We ran rev-vdW-DF2//r2SCAN+rVV10 on the reaction [C2H3O2]* + HfCp(NMe2)3 → NMe2* + [C2H3O2]Hf(C5H5)(NMe2)2 (HfCp(NMe2)3 = (cyclopentadienyl)tris(dimethylamido)hafnium) at a full inhibitor layer of acetic acid (bound by AcOH + OH* → C2H3O2* + H2O; 3.4 per nm²), less one molecule per cell, on a-SiO₂ slab with 4.1 surface OH per nm² (slab cell with a surface area of 1.45 nm²) (remark: not checked against measurements; one patch of a glass that a learned potential made; the separated products may be too high; the slab has a lower form) and found that its ΔE, separated reactants → separated products is -0.37 eV.

When HfCl4 adsorbed on a full inhibitor layer of acetic acid (bound by AcOH + OH* → C2H3O2* + H2O; 3.9 per nm²), less one molecule per cell, on a-Ta₂O₅ slab with 4.7 surface OH per nm² (slab cell with a surface area of 1.27 nm²) is calculated with transition-state theory on r2SCAN+rVV10 (remark: not checked against measurements; one patch of a glass that a learned potential made; the slab has a lower form; with estimated vibrations), the Arrhenius parameter E_a of molecular desorption at 250 °C is 2.04 eV, the base-10 logarithm of the Arrhenius A factor for non-dissociative desorption in s⁻¹ at 250 °C is 17.5, the log10(k_des/s⁻¹) for molecular desorption at 150 °C is -6.9, the log10(k_des/s⁻¹) for molecular desorption at 250 °C is -2.2 and the log10(k_des/s⁻¹) for molecular desorption at 350 °C is 0.9.